Calculated properties

| Crystal | Space group | Case | Method | Remark | Result |
|---|---|---|---|---|---|
| NbW2S3Se3 | - | ultrathin sheet | RPBE | - | mean density of states in a window of roughly ±0.4 eV centred on E_F 0.360 states/eV per atom |
| B2 CoFe | Pm-3m | substitutional copper on the cobalt site (Cu_Co), 1/16 substitution | PBEsol | doubtful | mean density of states in a window of roughly ±0.4 eV centred on E_F 0.684 states/eV per atom; spin polarization near the Fermi level -55.45 % |
| trigonal ZrWSi | P31m | neutral vacant silicon site (Va_Si) (next to 3 W and 6 Zr), 27-atom supercell | PBEsol | - | mean density of states in a window of roughly ±0.4 eV centred on E_F 0.741 states/eV per atom |
| GaAl | Pm | - | r2SCAN | - | mean density of states in a window of roughly ±0.4 eV centred on E_F 0.337 states/eV per atom |
| hexagonal ThRhAl | P-62m | substitutional zinc on the aluminum site (Zn_Al), 11.1% Zn doping | r2SCAN | - | mean density of states in a window of roughly ±0.4 eV centred on E_F 0.632 states/eV per atom |
| hexagonal WVSe2Te2 | P-6m2 | substitutional sulfur on the selenium site (S_Se), 1/8 substitution | rVV10 | - | mean density of states in a window of roughly ±0.4 eV centred on E_F 0.328 states/eV per atom; spin polarization near the Fermi level -25.70 %; net spin magnetic moment per cell 3.791 μB; maximum local spin moment 0.857 μB |
| tetragonal LaRu2P2 | I4/mmm | substitutional antimony on the phosphorus site (Sb_P), 1/10 substitution | r2SCAN | - | mean density of states in a window of roughly ±0.4 eV centred on E_F 0.464 states/eV per atom |
| orthorhombic Sr2ZnBi2 | Ibam | substitutional lanthanum on the strontium site (La_Sr), 12.5% La doping | PBE | - | mean density of states in a window of roughly ±0.4 eV centred on E_F 0.200 states/eV per atom |
| trigonal TiPtSe4 | P-3m1 | - | PBE+D3(BJ) | - | mean density of states in a window of roughly ±0.4 eV centred on E_F 0.311 states/eV per atom |
| monoclinic ordered Hf0.125Ti0.875Si | Pm | substitutional niobium on the titanium site (Nb_Ti) (site 7 of 7), 1/14 substitution | PBE | - | mean density of states in a window of roughly ±0.4 eV centred on E_F 0.411 states/eV per atom |
| hcp In | - | substitutional vanadium, 1/36 substitution | PBE | - | mean density of states in a window of roughly ±0.4 eV centred on E_F 0.541 states/eV per atom; spin polarization near the Fermi level 7.95 %; net spin magnetic moment per cell 3.377 μB; maximum local spin moment 2.974 μB |
| HfAgGa2 | P4/mmm | - | PBEsol | - | mean density of states in a window of roughly ±0.4 eV centred on E_F 0.345 states/eV per atom |
| hexagonal ordered Zr0.5Ti0.5N | P-6m2 | neutral vacant titanium site (Va_Ti), 36-atom supercell | PBEsol | - | mean density of states in a window of roughly ±0.4 eV centred on E_F 0.310 states/eV per atom |
| MnP-type CrP | - | substitutional manganese on the chromium site (Mn_Cr), 1/16 substitution | PBEsol | - | mean density of states in a window of roughly ±0.4 eV centred on E_F 0.879 states/eV per atom |
| monoclinic HfTiGeSi3 | C2 | - | r2SCAN+SOC | - | mean density of states in a window of roughly ±0.4 eV centred on E_F 0.312 states/eV per atom |
| SnSi3C2Ge2 | Pm | - | PBE | - | mean density of states in a window of roughly ±0.4 eV centred on E_F 0.071 states/eV per atom |